* Sc₃Ag₃Te₂Se₄ (space group C2/m): DFT (PBEsol) formation energy -1.0 eV/atom
* Sc₃BiSe₆ (space group P2₁/m): DFT (LDA) (remark: doubtful: it includes the strain energy of another functional's geometry) formation energy -1.3 eV/atom
* ZrTa₃Ga₂ (space group Fmm2): DFT (r2SCAN) formation energy -0.4 eV/atom
* HfZrSnS6 (space group R3): rVV10 formation energy -1.2 eV/atom